amorphous mixed oxide of indium, gallium and zinc in the atomic proportions 2:3:1, O atom (bonded to 2 In and 1 Ga at 1.87 to 2.15 Å), defect-free quenched configuration #6 / r2SCAN (remark: such values missed their lab check; a learned potential made the glass) / oxygen-17 quadrupolar coupling C_Q: 6.91 MHz / EFG tensor asymmetry: 0.33
the gas-phase dissociation BMe3(thf) → BMe3 + THF, thf: tetrahydrofuran / ωB97M-V//ωB97X-D3(BJ) (remark: not checked against measurements) / bond cleavage energy at 0 K: 0.30 eV
InGaZnO4 in a low-density amorphous state at 5.53 g/cm³, O atom (bonded to 1 In, 1 Ga and 2 Zn; 3.18 Å from the defect) at interstitial H (charge -1; as H on metal; nearest metals Ga at 1.5 Å, Ga at 2.7 Å, Ga at 2.8 Å, Ga at 3.2 Å and Zn at 3.3 Å) / r2SCAN (remark: such values missed their lab check; a learned potential made the glass; usually not the lowest form at this charge; includes a lasting rearrangement of the glass) / oxygen-17 quadrupolar coupling C_Q: -2.65 MHz / EFG tensor asymmetry: 0.70
a-In-Zn-O (In:Zn = 1:1) containing an O_i defect, site whose q = 0 relaxed structure is a peroxide, cation distances 1.96 Å (Zn) and 2.09 Å (Zn) for one O, 2.06 Å (Zn) and 2.13 Å (In) for the other / r2SCAN (remark: a learned potential made the glass; not checked against measurements, and a related check on crystals missed; the RPA puts such levels lower in energy; one site in one model) / trap depth Ec − Et (0/2−): 0.35 eV
monoclinic HfO2 in P21/c, monoclinic, substitutional W on the Hf site paired with substitutional Mg on the Hf site (W_Hf–Mg_Hf), charge -2, spin 1, about C1 symmetry, nucleus: Hf with 7 O at 2.04 to 2.25 Å, 3.42 Å from the atom with the most spin / HSE06 (remark: hardly checked against measurements for such a metal; the isotropic part lacks core polarization) / A_iso(¹⁷⁷Hf): 8.00 MHz / dipolar ¹⁷⁷Hf hyperfine coupling constant T (A∥ = a_iso + 2T): 0.24 MHz
Si(100)-(2×1), with one OH and one H on each dimer, and every OH on the same side of the row, Mo atom (in C12H31MoN4; bonded to 4 N, and to O of the surface) of reacted Mo(NtBu)2(NMe2)2 (turned into C12H31MoN4 (with H from the slab, on O)), coverage 0.42 per nm² / PBEsol ΔSCF on r²SCAN+rVV10 geometries (remark: not checked against measurements; the surface is metastable, as it has a lower form; other products may be lower; less sure, as electrons probably drifted into a level that the hole pulls down; less sure for a transition metal in a compound) / core-level Mo 3d5/2 binding-energy shift (relative to Mo bonded to 4 N in gaseous Mo(NtBu)2(NMe2)2): -0.17 eV
additional rhenium atom in the amorphous Ni50Ta50 matrix, atom relaxed after insertion at the largest voids, unweighted mean over sites / PBEsol on r²SCAN geometries (remark: not checked against measurements; a learned potential made the glass) / solution energy with bulk rhenium as the reference state: 0.54 eV / solution energy at the saddle point of the lowest-barrier hop, relative to bulk Re: 1.98 eV
α-Al2O3 in R-3c, Mg on Al's site next to Y on Al's site, charge 0, spin 1/2, about C1 symmetry, nucleus: Mg with 6 O at 1.90 to 2.30 Å, part of the defect, 2.3 Å from the atom with the most spin / HSE06 (remark: the isotropic part lacks core polarization) / smallest-magnitude principal value of the ²⁵Mg hyperfine tensor: 2.74 MHz / ²⁵Mg A-tensor eigenvalue ranked second by absolute value: 3.04 MHz / largest-magnitude principal value of the ²⁵Mg hyperfine tensor: 3.33 MHz
octafluorocyclobutane adsorbed on hydroxylated wurtzite ZnO(0001), with 5.6 bridging OH per nm², adsorbed without dissociation, 0.92/nm² / ωB97M-V//r²SCAN+rVV10 (remark: not checked against measurements; the slab has an unscreened polarization field) / adsorption energy, defined as E(adsorbate/surface) − E(surface) − E(free adsorbate): -0.54 eV
ZnTe, substitutional Cl on the Te site (Cl_Te), M_tot = 1 μ_B at q = 0, M_tot = 0 μ_B at q = -1 / HSE06 (remark: one charge is never the lowest (negative U); one vibration describes it poorly; such barriers missed their lab check, and real ones can be far lower) / classical activation energy for electron capture at charge 0, from the CC diagram: 0.20 eV / hole capture barrier Eb (classical, CCD, initial charge state q = -1): 0.98 eV
bare, unpassivated (10-10) GaN, surface Ga atom (bonded to 3 N, and to C of the adsorbate; 0.1 Å above the adsorbate-free surface's top heavy atom; one of 2 alike) beside reacted GaMe3 (split into CH3Ga (on Ga and N) and 2 × CH3 (on Ga)), adsorbed at a surface density of 1.01 × 10¹⁴ per cm² / r²SCAN on r²SCAN+rVV10 geometries (remark: other products may be lower) / Q_Bader of Ga (ground state): 1.50 e / QTAIM charge of Ga in the presence of the core hole, including the hole's charge: 1.79 e
an extra Rh atom in amorphous ZrSiO4, charge +2, mean over cells' lowest sites / r2SCAN (remark: this method missed its lab check; a learned potential made the glass) / distance between Rh and the closest atom: 2.04 angstrom
zircon-type HfSiO4, substitutional Sc on the Hf site (Sc_Hf) / r2SCAN / shortest Sc–O bond length, q = 0: 2.05 angstrom / off-centre displacement of the Sc atom at charge 0: 0.13 angstrom
*Hf(NH3)Cl → *Hf(NH2)Cl + *H on the Hf/N-terminated HfN(100) facet / harmonic transition-state theory on r²SCAN+rVV10//rev-vdW-DF2 (remark: the same calculation in rev-vdW-DF2 missed its lab check on barriers; the barrier may be too low, as DFT didn't follow the whole path) / log₁₀ of the forward rate constant kf (s⁻¹) at 200 °C: 9.9 / log₁₀ of the forward rate constant kf (s⁻¹) at 300 °C: 10.3 / log₁₀ of the forward rate constant kf (s⁻¹) at 400 °C: 10.6 / log10 of the site-normalized backward rate constant in s⁻¹ at unit coverages, 300 °C: -7.2
the gas-phase protolysis Al(C2H5)3 + CH3C(O)OH → Al(CH3C(O)O)(C2H5)2 + C2H6 / transition-state theory with Eckart tunneling on ωB97M-V//ωB97X-D3(BJ) (remark: this method missed its lab check on rates; in ωB97M-V at 300 °C it's limited by collisions, so only an upper bound; overstated, as the saddle lies below the reactants) / log10 k at 100 °C (high-pressure limit, k in cm³ molecule⁻¹ s⁻¹): -9.5 / log10 k at 200 °C (high-pressure limit, k in cm³ molecule⁻¹ s⁻¹): -9.4 / log10 k at 300 °C (high-pressure limit, k in cm³ molecule⁻¹ s⁻¹): -9.4 / log10 k at 400 °C (high-pressure limit, k in cm³ molecule⁻¹ s⁻¹): -9.5
monoclinic Ga2O3, substitutional Li on the Ga site paired with substitutional Ca on the Ga site (Li_Ga–Ca_Ga), charge 0, spin 1/2, on the Ga site with 4 O at a mean 1.84 Å and the Ga site with 6 O at a mean 2.00 Å, about C1 symmetry, nucleus: Ga with 6 O at 1.92 to 2.18 Å, 2.18 Å from the atom with the most spin / r²SCAN on HSE06 geometries / e²qQ/h for ⁶⁹Ga: 17.7 MHz / Voronoi spin population of the atom: -0.001 electrons